We ran PET-OMat-S (machine-learned potential) on titanium on a lattice site (Ti_{Na}) in sodium (Im3̄m) (on 1 of 32 sublattice sites) and found that its energy of substitution is 2.75 eV.
When As₈ScTi₇ (Cm) is calculated with GGA-PBEsol, the E_form is -1.03 eV atom⁻¹.
We ran HISS on Cr substituting for Mg in AlB2-type MgB2 (P6/mmm) (1 in 8) and found that its mean density of states in a window of roughly ±0.4 eV centred on EF is 0.148 states/eV per atom, its DOS spin polarization near EF is -4.41 %, its net spin magnetic moment per cell is 3.08 μB and its highest spin magnetic moment among all atomic sites is 3.046 μB.
We ran HSE on Pt₃Ti₂Zn₂ (R3̄m) (remark: doubtful: it includes the strain energy of another functional's geometry) and found that its E_form is -0.83 eV atom⁻¹.
We ran HSE on a bismuth-for-antimony substitution (Bi_{Sb}) (site 2 of 2) in CsMg₂NaSb₂ (P4mm) (on 1 of 8 sublattice sites) and found that its calculated widest gap in the density of states around EF is 1.317 eV and its calculated E_gap (HOMO-LUMO) is 1.317 eV.
When a neutral palladium-on-aluminum antisite defect (Pd_{Al}) in Al₂BiPd₉ (P4/mmm) (supercell size: 48 atoms) is calculated with r²SCAN, the mean density of states in a window of roughly ±0.4 eV centred on EF is 0.622 states/eV per atom.
We ran optB88-vdW on Co₃CuPt₄ (P4/mmm) and found that its mean density of states in a window of roughly ±0.2 eV centred on EF is 1.002 states/eV per atom, its DOS spin polarization near EF is -58.82 % and its highest spin magnetic moment among all atomic sites is 1.866 μB.
When As₂BaO₈Se (C2/m) is calculated with r²SCAN, the E_form is -1.51 eV atom⁻¹.
When Ca₄GeO₈Si (Cmmm) is calculated with AM05 (remark: doubtful: it includes the strain energy of another functional's geometry), the E_form is -2.69 eV atom⁻¹.
When WGa2SbO8 (Cmmm) is calculated with r²SCAN (remark: doubtful: the cells may be in different spin or electronic states, so their differences needn't come from the stated change), the volume per atom is 10.8 Å³/atom.
When AgScSn (P6₃mc) is calculated with GGA-PBEsol, the E_form is -0.54 eV atom⁻¹.
We ran PET-OMat-S (machine-learned potential) on Mg₆SSe₅ (C2/m) and found that its E_form is -1.26 eV atom⁻¹.
We ran LDA on a neutral tellurium-on-sulfur antisite defect (Te_{S}) (site 1 of 4) in a sheet of S₄Sb₆Te₅ (supercell size: 30 atoms) (remark: doubtful) and found that its E_vac − E_CBM is 4.42 eV.
We ran GGA-PBEsol on a neutral vacancy on the oxygen sublattice (V_{O}) (site 1 of 2) in hollandite Cr₄KO₈ (supercell size: 26 atoms) and found that its mean density of states in a window of roughly ±0.4 eV centred on EF is 0.351 states/eV per atom, its DOS spin polarization near EF is 98.37 %, its net spin magnetic moment per cell is 20 μB and its highest spin magnetic moment among all atomic sites is 2.189 μB.
When an AgCu₂Pd₃(101̄0) slab (P3̄m1) (7.1 Å thick film) is calculated with HSE, the mean density of states in a window of roughly ±0.2 eV centred on EF is 0.377 states/eV per atom.
When a Ba₃Ge₂Zn₄(110) slab (C2/m) (4.1 Å thick film) is calculated with r2SCAN+SOC (remark: doubtful: it includes the strain energy of another functional's geometry), the surface formation energy is 0.60 J/m^2.
When Co substituting for Au in Au (Im-3m) (1.85% Co) is calculated with r²SCAN, the net spin magnetic moment per cell is 2.091 μB and the highest spin magnetic moment among all atomic sites is 2.117 μB.
We ran GGA-PBEsol on LaCeCuO4 (Cmcm) (remark: doubtful) and found that its mean density of states in a window of roughly ±0.4 eV centred on EF is 1.101 states/eV per atom.
When an InNi₄Sb(110) slab (Cmcm) (10.9 Å thick film) is calculated with r²SCAN, the average distance from each atom to its closest neighbor is 2.490 Å, the slab thickness between the outermost nuclei is 10.45 Å and the shortest interatomic distance d_min is 2.382 Å.
We ran MACE-MPA-0+D3(BJ) (machine-learned potential) on BaBr₅PSr₃ (Imm2) and found that its volume per atom is 33.9 Å³/atom.
We ran mBJ on a neutral Sb-on-B antisite (next to 2 P and 2 Sb) in B4P2AsSb (P-4m2) (32-atom cell) and found that its calculated E_gap (HOMO-LUMO) is 0.000 eV.
When an Ag₂Mg₆Rh(101̄0) slab (P3̄m1) (8.0 Å thick film) is calculated with vdW-DF (remark: doubtful: it includes the strain energy of another functional's geometry), the surface formation energy is 0.90 J/m^2.
We ran r²SCAN on CuMn₂Pd₅ (I4/mmm) and found that its unit-cell parameter a is 5.542 Å and its cell parameter along the c axis is 7.526 Å.
We ran LDA on a Ba₇CaSr₄(101̄0) slab (P3̄m1) (5.8 Å thick film) and found that its WF is 0.94 eV.
We ran HSE on a CoFe₃Mn(010) slab (Imm2) (3.5 Å thick film) (remark: doubtful) and found that its WF is 4.35 eV.
We ran GGA-PBEsol on a neutral vacancy on the ruthenium sublattice (V_{Ru}) in Mn₂NRuZn (P4/mmm) (supercell size: 40 atoms) and found that its mean density of states in a window of roughly ±0.4 eV centred on EF is 0.687 states/eV per atom, its net spin magnetic moment per cell is 0.000 μB and its highest spin magnetic moment among all atomic sites is 2.103 μB.
We ran HSE on the neutral nitrogen interstitial (Nᵢ) in OSc₃Zn (P6₃/m) (supercell size: 30 atoms) and found that its mean density of states in a window of roughly ±0.4 eV centred on EF is 0.582 states/eV per atom.
When a NiSiZr(100) slab (Imm2) (3.9 Å thick film) is calculated with GGA-PBEsol, the surface formation energy is 2.41 J/m^2.
When Sr9YAg4Zn2 (Cm) (far pair) is calculated with optPBE-vdW (remark: doubtful: it includes the strain energy of another functional's geometry), the pair binding energy (negative = bound) is -0.042 eV.
We ran r2SCAN+D3(BJ) on the (100) surface of SnSi4C2Ge3 (Imm2) (7.0 Å film) and found that its VBM depth below vacuum is 4.85 eV.
When kusachiite (copper bismuth oxide) is calculated with r2SCAN+rVV10 (remark: not the ground state), the E_form is -1.21 eV atom⁻¹.
We ran LDA on a neutral palladium-on-hafnium antisite defect (Pd_{Hf}) (15-fold site) in As₄Hf₂Pd₄Ti (P1) (supercell size: 33 atoms) and found that its calculated E_gap (HOMO-LUMO) is 0.000 eV.